Calculated properties

With r2SCAN ΔSCF on r2SCAN+rVV10 geometries, we obtain for a C atom (bonded to 2 H, O and C; one of 4 alike) of intact adsorbed Si(OEt)4 on a-Al2O3 with OH coverage of 7.2 nm⁻² (coverage 0.45 × 10¹⁴ cm⁻²) (remark: its lab check passed, but had no case like this; one small patch, and a learned potential made the glass; the surface is metastable, as it has a lower form) a C 1s binding energy (referenced to the vacuum level of the adsorbate-free surface, calibrated to one measured line) of 292.09 eV.
Calculations on an O atom (bonded to 3 Ga; 2.45 Å from the defect) at an O vacancy with two H 4.0 and 5.8 Å away (charge +2; as one H on metal and a hydroxyl; the missing O was bonded to 3 Ga; the metals nearest to the vacant site are Ga at 2.1 Å, Ga at 2.2 Å, Ga at 2.6 Å, Ga at 2.8 Å and Ga at 3.0 Å) in a-In-Ga-O (cation ratio In:Ga = 1:5) with HSE06 on r2SCAN geometries (remark: such values missed their lab check; a learned potential made the glass; includes a lasting rearrangement of the glass) yield a ¹⁷O C_Q of 5.73 MHz.
With binary-encounter-Bethe (BEB) theory on G0W0 levels//ωB97X-D3(BJ), we obtain for gaseous MoCp(CO)(NO) (name: carbonyl(cyclopentadienyl)(nitrosyl)molybdenum) (remark: not checked against measurements) a peak value of the total electron ionisation cross-section Q_ion of 24.5 Å² and an electron energy E_max at peak ionization cross section of 76 eV.
Calculations on HCN* → CH* + N*, Al/Cu-terminated η2-CuAl(001), axes b < c < a with harmonic transition-state theory on r2SCAN+rVV10//rev-vdW-DF2 (remark: the same calculation in rev-vdW-DF2 missed its lab check on barriers; the barrier may be too low, as DFT didn't follow the whole path) yield a log10(k1/s⁻¹), forward step, T = 200 °C of -4.6, a log10(k1/s⁻¹), forward step, T = 300 °C of -1.5, a log10(k1/s⁻¹), forward step, T = 400 °C of 0.6, a log10 kb (s⁻¹ per site, unit coverages) at 300 °C of -4.5 and a base-10 logarithm of the reactive sticking coefficient at 300 °C of -6.6.
Calculations on an O atom (bonded to 1 In, 2 Ga and 1 Zn; 3.14 Å from the defect) at an O vacancy (charge +2; the missing O was bonded to 1 In and 1 Ga; nearest metals In at 2.3 Å, Zn at 2.9 Å, Ga at 3.1 Å, In at 3.2 Å and In at 3.3 Å) in a-InGaZnO4 obtained at a quenching rate of 3 K ps⁻¹ with HSE06 on r2SCAN geometries (remark: such values missed their lab check; a learned potential made the glass; includes a lasting rearrangement of the glass) yield a ¹⁷O C_Q of 3.08 MHz.
With r2SCAN ΔSCF on r2SCAN+rVV10 geometries, we obtain for a B atom (bonded to 3 F, and to O of the surface) of intact adsorbed BF3 on hydroxylated monoclinic HfO2(001) surface (7.6 bridging OH/nm²) (coverage 0.95 × 10¹⁴ cm⁻²) (remark: its lab check passed, but had no case like this) a B 1s binding energy (referenced to the vacuum level of the adsorbate-free surface, calibrated to one measured line) of 199.28 eV.
Calculations on an In atom (bonded to 5 O; 3.18 Å from the defect) at interstitial H (charge -1; as H on metal; nearest metals In at 1.8 Å, In at 2.1 Å, Ga at 2.7 Å, Ga at 2.8 Å and In at 3.2 Å) in amorphous In-Ga-Zn-O (In:Ga:Zn = 2:3:1) with DFT-r2SCAN (remark: such values missed their lab check, which had only other elements; a learned potential made the glass; the structure isn't a minimum in HSE06; usually not the lowest form at this charge; includes a lasting rearrangement of the glass) yield a ¹¹⁵In C_Q of 256 MHz and a ηQ of 0.67.
With r2SCAN on r2SCAN+rVV10 geometries, we obtain for one Ar atom in amorphous phase of TiSi2O6 (remark: not checked against measurements; a learned potential made the glass; in some cells counted from a lower form of the glass) a median Ea for diffusion (highest transition state on the easiest route through the glass vs. the most stable site, n = 5 cells) of 1.51 eV.